Computed values

La2Sc3Si4 (Pnma) by r2SCAN meta-GGA => volume 22 Å³ per atom